Simulation summary

unpassivated (10-10) face of wurtzite ZnO, ordered monolayer of the alcohol C8H18O (R-OH → RO* + H*, R = octyl, H* on a surface anion), Γ = 3.98 molecules nm⁻², 2/cell; r2SCAN+rVV10 on rev-vdW-DF2 geometries (remark: this kind of calculation missed its lab check; such changes were mostly too negative; protons moved, so the layer isn't quite the equation's product); work function change upon coating (vacuum level shift, no band bending) -0.93 eV
(111) face of bare rhodium, ordered monolayer of the thiol C11H24S (R-SH → RS* + ½ H2, R = undecyl), Γ = 4.6 molecules nm⁻², 2/cell; rev-vdW-DF2 (remark: this kind of calculation missed its lab check; such changes were mostly too negative); work-function modification Δϕ due to the coating -1.73 eV
bare tetragonal SrTiO3(001), TiO2-ended, ordered monolayer of the sulfonic acid C18H38O3S (R-SO3H → RSO3* + H*, R = octadecyl, H* on a surface anion), 4.95 molecules per nm², 3 per cell; rev-vdW-DF2 (remark: this kind of calculation missed its lab check; such changes were mostly too negative); work function change upon coating (vacuum level shift, no band bending) -0.42 eV
clean AlN(10-10) surface, ordered monolayer of the sulfonic acid C10H5F17O3S (R-SO3H → RSO3* + H*, R = 1H,1H,2H,2H-perfluorodecyl, H* on a surface anion), Γ = 2.59 molecules nm⁻², 2/cell; BEEF-vdW on rev-vdW-DF2 geometries (remark: this kind of calculation missed its lab check; such changes were mostly too negative); work function change upon coating (vacuum level shift, no band bending) 0.32 eV